ωB97X-D3(BJ) gives the reactant complex of the gas-phase ligand exchange NbCp(CO)4 + AlCl3 → NbCl(CO)4 + AlCpCl2 (calculated as a singlet) a Nb-C distance (bond that the reaction breaks) of 2.36 Å, a Nb-C Mayer bond order (bond that the reaction breaks) of 2.05, a Al-Cl distance (bond that the reaction breaks) of 2.12 Å, a Al-Cl Mayer bond order (bond that the reaction breaks) of 1.11, a Nb-Cl distance (bond that the reaction forms) of 4.48 Å and a Nb-Cl Mayer bond order (bond that the reaction forms) of 0.02.